Computed values

Within PBE0@PBE, ordered Hf0.5Zr0.5GeO4 (space group I-4, no. 82) is found to have a calculated band gap E_g of 6.6 eV.